DFT results

Q: What does SG4 give for CuAg4Au3Al in Cm (remark: doubtful: it includes the strain energy of another functional's geometry)?
A: The ΔE_mix vs. Cm Ag4Au4Al and Cm Cu4Ag4Al is -17.29 meV atom⁻¹.